{"formula": "Ti2AlC", "sg": "P63/mmc", "case": "vacancy-assisted chromium migration, replacing aluminum, with an aluminum-site vacancy as its partner", "xc": "RPBE on r2SCAN geometries", "remark": "not checked against measurements; activation energies built on it missed their lab check", "in-plane migration barrier, (001) plane [eV]": 0.77, "E_saddle,max (solute hops) − E_min (solute–vacancy pair) [eV]": 0.56}
{"formula": "AuAl2", "sg": "Fm-3m", "case": "Sn migration by the vacancy mechanism, on Al's site, paired with a vacancy of Al", "xc": "PBEsol on r2SCAN geometries", "remark": "not checked against measurements; activation energies built on it missed their lab check", "3D migration barrier [eV]": 0.97, "E_saddle,max (solute hops) − E_min (solute–vacancy pair) [eV]": 0.93}
{"formula": "Ti2AlN", "sg": "P63/mmc", "case": "vacancy-assisted antimony migration, replacing aluminum, with an aluminum-site vacancy as its partner", "xc": "r²SCAN", "remark": "not checked against measurements; activation energies built on it missed their lab check", "in-plane migration barrier, (001) plane [eV]": 0.81, "E_saddle,max (solute hops) − E_min (solute–vacancy pair) [eV]": 0.52}
{"formula": "diffusion of the interstitial F along the Σ3 (112)[1-10] symmetric tilt grain boundary in L12 Al3Sc", "xc": "GGA-PBEsol", "remark": "not checked against measurements", "ΔE_m ([1-10]) [eV]": 0.64, "ΔE_m ([11-1]) [eV]": 1.12, "lowest activation energy for migration along the boundary minus that in the bulk [eV]": 0.14, "migration barrier in the easiest direction minus the bulk's, plus the segregation energy [eV]": -0.87}
{"formula": "RhSi", "sg": "Pnma", "case": "Au migration by the interstitial mechanism, axes b < a < c", "xc": "optB86b-vdW on r2SCAN geometries", "remark": "not checked against measurements", "migration barrier E_m (∥ [010]) [eV]": 0.85, "3D migration barrier [eV]": 1.69, "formation energy of the highest transition state for Au migration, referenced to bulk Au [eV]": 4.46}
{"formula": "NbSi2", "sg": "P6222", "case": "migration of the rhenium interstitial", "xc": "RPBE on r2SCAN geometries", "remark": "not checked against measurements", "3D migration barrier [eV]": 1.38, "formation energy of the highest transition state for Re migration, referenced to bulk Re [eV]": 5.13}
{"formula": "rutile SnO2", "sg": "P42/mnm", "case": "tin-vacancy-assisted migration of tin-site zirconium, path: the lowest for long-range travel, charge -4", "xc": "r²SCAN", "remark": "not checked against measurements", "activation energy for migration [eV]": 3.43, "activation volume for migration (positive when the barrier increases with pressure) [Å³]": -2.2, "strain derivative of the migration barrier for biaxial strain in the (001) plane (tensile positive) [meV/%]": 18, "(∂E_m/∂ε)_min over orientations, uniaxial stress along [100], tension positive [meV/%]": -95, "(∂E_m/∂ε)_max over orientations, uniaxial stress along [100], tension positive [meV/%]": 102}
{"formula": "cuprite Cu2O", "case": "migration of the nickel interstitial, path: the lowest for long-range travel, charge +1", "xc": "r²SCAN", "remark": "a doubtful electronic state; not checked against measurements", "activation energy for migration [eV]": 0.57}